ScAl₂GaO₆ (scandium aluminum gallium oxide) (No. 146), Zn-for-Al substitution (ZnAl) (site 2 of 2), 1 in 8
functional: DFT (PBEsol)
calculated widest gap near the Fermi level: 4.282 eV
calculated gap between filled and empty levels: 0.000 eV

Hf2S3Se (P-3m1), sheet, 2 layers
functional: PET-OMat-S+D3(BJ) (machine-learned potential)
cleavage energy: 0.42 J/m2